Ge3SeTe2 [I4/mmm] by DFT-PBEsol → cell volume per atom 24.4 Å3/atom